[r²SCAN+U] RbIn₂NpBr₆ (#146): opposite-spin valence band edge below the VBM = 0.27 eV, CBM offset between the two spin channels = 0.58 eV
[r2SCAN] Rb2IrTe3O12 (C2/m): opposite-spin valence band edge below the VBM = 0.25 eV, CBM offset between the two spin channels = 0.85 eV
[r2SCAN] triclinic EuBO₃: opposite-spin valence band edge below the VBM = 0.58 eV, CBM offset between the two spin channels = 4.00 eV
[r²SCAN+U] Na₂Cu₃Ge₄O₁₂ (#2): opposite-spin valence band edge below the VBM = 0.24 eV, CBM offset between the two spin channels = 0.07 eV
[r²SCAN+U] Na₃CaMgCr₃Si₈O₂₄ (#3): opposite-spin valence band edge below the VBM = 1.01 eV, CBM offset between the two spin channels = 0.84 eV
[r²SCAN+U] Np₂O₂BrCl (#99): opposite-spin valence band edge below the VBM = 2.87 eV, CBM offset between the two spin channels = 0.32 eV
[r²SCAN+U] Fe3(P2O7)2 (P1): opposite-spin valence band edge below the VBM = 1.43 eV, CBM offset between the two spin channels = 0.07 eV
[r²SCAN+U] Na₂MnGeF₆ (#146): opposite-spin valence band edge below the VBM = 0.92 eV, CBM offset between the two spin channels = 0.29 eV
[r²SCAN+U] Na₂RaFeV₂O₈ (#12): opposite-spin valence band edge below the VBM = 1.71 eV, CBM offset between the two spin channels = 0.20 eV
[r²SCAN+U+rVV10] TaVI₆ (#162): opposite-spin valence band edge below the VBM = 0.85 eV, CBM offset between the two spin channels = 0.27 eV
[r²SCAN+U+rVV10] CaCuCl₄ (#14): opposite-spin valence band edge below the VBM = 0.12 eV, CBM offset between the two spin channels = 3.53 eV
[r²SCAN+U] CePuO₅ (#15): opposite-spin valence band edge below the VBM = 0.65 eV, CBM offset between the two spin channels = 0.33 eV
[r²SCAN+U] InCrTaO₆ (#102): opposite-spin valence band edge below the VBM = 0.31 eV, CBM offset between the two spin channels = 1.77 eV
[r²SCAN+U+rVV10] Tl₂MnBr₅ (#8): opposite-spin valence band edge below the VBM = 0.35 eV, CBM offset between the two spin channels = 2.54 eV
[r2SCAN] Rb₂Pd₃US₆ (#69): opposite-spin valence band edge below the VBM = 0.85 eV, CBM offset between the two spin channels = 0.38 eV
[r²SCAN+U] BaNiF5 (P212121): opposite-spin valence band edge below the VBM = 0.90 eV, CBM offset between the two spin channels = 1.52 eV